Simulation summary

| formula | symmetry | method | remark | energy relative to the wurtzite structure [meV/atom] |
|---|---|---|---|---|
| AlN | #187 | GGA-PBEsol | - | 760.2 |
| zinc-blende GaN | F-43m | GFN1-xTB (tight binding) | - | -10.86 |
| InN | F-43m | WC | doubtful: it includes the strain energy of another functional's geometry | 10.57 |
| rocksalt ZnO | #225 | GGA-PBE | - | 149.5 |